First-principles data

Calculations on WO3 [Pm-3m] (-1.5% uniaxial strain along [110], other dimensions held) with PBEsol yield a strain-induced change in total energy of 4.302 meV atom⁻¹ and a σ_uniaxial (tensile > 0) of -6.431 GPa. Calculations on SnSi₃Ge₄ [#38] (+2.4% strain along [010], no Poisson relaxation) with HSE06 yield a calculated lowest direct bandgap of 0.523 eV. With AM05, we obtain for titanium orthosilicate (TiSiO₄) [#3] (external pressure of 5 GPa) (remark: doubtful) a hole effective mass mh* harmonically averaged over directions of 3.010 m_e. With GW (G0W0 from PBE), we obtain for LiSbO₂ [#99] (-1.6% axial strain in the [110] direction) a calculated E_gap of 2.56 eV.